compound; space group; case; method; remark; result
Hg2Mg3SSe4; R3m; -; PET-MAD-S 1.6 (machine-learned potential); -; cell volume per atom 27.0 Å³ per atom
Ca2HfSe4; I4/mmm; -; HSEsol; -; calculated direct gap Eg,dir 0.930 eV
Ta4AuC2Sb; P-6m2; -; PET-MAD-S 1.6 (machine-learned potential); without LO-TO splitting; ω_max(Γ) 602 1/cm
GaInAl2N4; C2/m; [001] axis strained uniaxially by -1.5%; DFT (PBEsol); -; cell volume per atom 9.6 Å³ per atom